Calculated properties

An O atom (bonded to 1 In and 2 Ga; 3.88 Å from the defect) at interstitial H (charge -1; as a hydroxyl; nearest metals Ga at 2.3 Å, Ga at 2.4 Å, In at 2.6 Å, In at 2.8 Å and Ga at 3.0 Å) in In-Ga-O in the amorphous phase (In:Ga at. ratio 2:1) was studied in HSE06 on r2SCAN geometries (remark: such values missed their lab check; a learned potential made the glass; it may ionize in a larger cell; metals trap two of the electrons, and in HSE06 such forms are almost never as stable as charge +1; includes a lasting rearrangement of the glass), where its C_Q (e²qQ/h) of ¹⁷O equals 4.78 MHz.
Within B3LYP-D4/C-PCM, the intermediate in the aqueous cleavage of the Si-Si bond of SiF-Si at a corner of a ten-atom cage cut from silicon and capped with H, as on a (111) face (a cluster model of silicon) by water (helped by H3PO4) (3 further explicit waters, etchant at 1 mol/L, associative path; at this point: adduct) is found to have a length of the Si–Si bond to the leaving group of 2.474 Å, a silicon–oxygen distance in the new bond of 1.797 Å and an angle between the newly formed bond and the leaving-group bond of 89 degrees.
Within PBEsol on rescaled r2SCAN geometries, a suspended (100)-oriented film, 3.9 nm in thickness, of PtAl [P2<sub>1</sub>3, no. 198] (thickness 32 atomic layers, two mixed Al/Pt surfaces, each cut 0.92 Å above the underlying Al/Pt layer) is found to have a DOS at E<sub>F</sub> of 0.133 states/(eV atom).
AlN:Ca,Hf (16.7 and 16.7 cat%, respectively), layered hexagonal structure with the layers fixed flat (epitaxial constraint: wurtzite-phase (0001), biaxial strain +2%, single quasirandom configuration, Al<sub>32</sub>Ca<sub>8</sub>Hf<sub>8</sub>N<sub>48</sub>) was studied in r2SCAN+rVV10, where its CN_eff(N) equals 3.6 and its average length of bonds to N equals 1.951 Å.
Within HSE, an Al dangling bond (backed by three N) with Ge in place of the Al near the interface of Si3N4 on the polar faces of Al0.25Ga0.75N (0.7 Å into the Al0.25Ga0.75N from interface 1, the metal face, (0001), of Al0.25Ga0.75N against Si3N4) (remark: one site in one model; the defect moves or rebonds away from this site; this method missed its lab check) is found to have an E<sub>t</sub> − E<sub>v</sub> (+2/+1), Al<sub>0.25</sub>Ga<sub>0.75</sub>N of 1.31 eV.
the MoSi<sub>2</sub>(10-11) surface reaction MoOBr<sub>3</sub>* → MoBr<sub>3</sub>* + O* (hexagonal crystal structure, Si-terminated slab) was studied in rev-vdW-DF2 (remark: this method missed its lab check; the surface itself rearranges; further bonds break past the saddle), where its energy barrier for the surface reaction from the adsorbed initial state equals 0.88 eV.
thermal ALD of Cu on Cu(111) from Cu(hfac)2, then O2, then H2 (doses: 10 Pa for 2 s then 100 Pa for 10 s then 100 Pa for 10 s, with 5 s purges, hfac: hexafluoroacetylacetonate) was studied in a mean-field microkinetic model on r2SCAN+rVV10//rev-vdW-DF2 (worse than guessing on published processes) (remark: this model missed its lab check; the precursor already loosens a ligand as it lands; the model has no sink for the precursor's carbon, so any that stays limits growth; saturation is unsure, as dense layers rebuild the surface; self-limited growth, with solid C favoured), where its net Cu loading per cycle at T = 300 °C equals 1.2 atoms/nm².
Dissolved Co in ZrSi2 [Cmcm] (rich limits set by the pure elements or spontaneous vacancies, ignoring other compounds) was studied in RPBE on r2SCAN geometries (remark: the same calculation in r2SCAN missed its lab check), where its equilibrium activation energy Q for diffusion via Zr vacancies in the Zr-rich limit, measured from its lowest-energy site equals 9.61 eV, its Zr-rich equilibrium activation enthalpy of diffusion via V_Si, with its most stable site as the zero of energy equals 2.10 eV, its Si-rich equilibrium activation enthalpy of diffusion via V_Zr, with its most stable site as the zero of energy equals 6.29 eV and its equilibrium activation energy Q for diffusion via Si vacancies in the Si-rich limit, measured from its lowest-energy site equals 3.76 eV.
The silicon–magnesium complex (Si<sub>N</sub>–Mg<sub>Si</sub>) in β-silicon nitride [P6<sub>3</sub>/m, no. 176] (3-coordinate N site, mean N–Si bond length 1.73 Å, spin-only moments 0 μB (charge +1) and 1 μB (charge 0)) was studied in DD-r2SCAN (remark: such barriers missed their lab check, and real ones can be far lower), where its Marcus barrier for electron capture in charge state +1 equals 1.49 eV, its E<sub>b</sub>,p (classical, CC diagram, q = 0 before capture) equals 2.38 eV and its Marcus activation energy for hole capture by the defect in charge state 0 equals 1.51 eV.
Within harmonic transition-state theory on RPBE//rev-vdW-DF2, the reaction Ir(EtCp)(chd)* → Ir(cyclo[C(CH2CH2)CHCHCHCH])(chd)* + H* on Ir(100) (chd: 1,3-cyclohexadiene) (remark: an adsorbate's ring lies on the surface, and has nearly left its metal) is found to have a log10(k<sub>rev</sub>/s⁻¹) at 300 °C, per site at unit coverages of -15.9.
Within LAK on r2SCAN geometries, an H atom (neighbours Ga at 1.62 Å (which has 3 O), In at 2.17 Å (5 O); nearest O at 2.66 and 2.78 Å) at an O vacancy holding one H (charge 0; as H on metal; the missing O was bonded to 1 In, 2 Ga and 1 Zn; nearest metals Ga at 1.8 Å, Ga at 2.2 Å, In at 2.4 Å, Zn at 2.9 Å and Ga at 3.6 Å) in non-crystalline In–Ga–Zn oxide with [In]:[Ga]:[Zn] = 2:3:1 (remark: not checked against measurements; a learned potential made the glass; it may ionize in a larger cell; this form is never the stable one in HSE06) is found to have an isotropic ¹H HFCC of 5.5 MHz, a ¹H A-tensor principal value (smallest by absolute value) of 4.2 MHz, a ¹H HFCC (intermediate-magnitude principal component) of 4.3 MHz and a strongest principal hyperfine coupling to the hydrogen-1 nucleus of 7.9 MHz.
Within r2SCAN ΔSCF on r2SCAN+rVV10 geometries, an O atom (bonded to O, and to In of the surface) of intact adsorbed O2 on clean InP(110) surface (surface coverage 0.68 nm⁻²) (remark: not checked against measurements; a bond of the surface opens; less sure, as electrons probably drifted into a level that the hole pulls down) is found to have a ΔBE(O 1s) vs. gas-phase H<sub>2</sub>O (reference O bonded to 2 H) of -4.12 eV and an electronic relaxation part of the oxygen 1s XPS shift, referenced to O attached to 2 H in H<sub>2</sub>O vapour of -5.79 eV.
Within rev-vdW-DF2//r2SCAN+rVV10, the reaction Si2H6(g) → SiH3* + SiH3* (dissociative adsorption; SiH3 goes to the In atom and SiH3 to the As atom) at two bonded surface atoms (bare In and bare As) on bare InAs(110) (surface supercell of 1.57 nm²) (remark: not checked against measurements) is found to have a reactant adsorption energy (negative if bound) of -0.48 eV and an E(product) − E(separated reactants) of -0.78 eV.
A C atom (in a molecule with no bond to the surface; bonded to 3 H and N; one of 2 alike) of intact adsorbed SiMe3(NMe2) on hydroxylated (0001) surface of α-Al<sub>2</sub>O<sub>3</sub> with a bridging OH density of 15.3 nm⁻² (surface coverage 0.73 nm⁻²) was studied in r2SCAN ΔSCF on r2SCAN+rVV10 geometries (remark: not checked against measurements), where its C 1s core-level shift relative to C bonded to 3 H and one N in gas-phase SiMe3(NMe2) equals -0.74 eV, its C 1s core-electron binding-energy shift excluding final-state relaxation, relative to C coordinated by 3 H and N in gas-phase SiMe₃(NMe₂) equals 0.15 eV and its final-state contribution to the C 1s core-level shift relative to C bonded to 3 H and N in gas-phase SiMe3(NMe2) equals -0.89 eV.
Within r2SCAN ΔSCF on r2SCAN+rVV10 geometries, a surface Pt atom (bonded to 9 Pt, and to O of the adsorbate; level with the adsorbate-free surface's top heavy atom; one of 6 alike) beside reacted O3 (split into O2 (on Pt) and O (on Pt)) on clean Pt(111) surface (surface coverage 0.94 nm⁻²) (remark: other products may be lower) is found to have a Pt 4f7/2 binding energy (referenced to the Fermi level, calibrated to one measured line) of 71.19 eV, a XPS chemical shift of Pt 4f7/2 from the substrate component of 0.13 eV, a Pt 4f7/2 initial-state shift vs. the substrate line of 0.00 eV and a final-state contribution to the Pt 4f7/2 core-level shift relative to the substrate peak of 0.13 eV.
Within rev-vdW-DF2, the reaction Ru(Me-amd)2(CO)2* → Ru(CH3NC(CH3)NCH2)(Me-amd)(CO)2* + H* on Ru(10-15) precovered with 11.8 H per nm² (1.69 nm² cell, Me-amd: N,N'-dimethylacetamidinate) (remark: this method missed its lab check on clean surfaces' barriers; any barrier to entering the layer is left out) is found to have an E<sub>TS</sub> relative to the gas-phase reactant of -3.32 eV.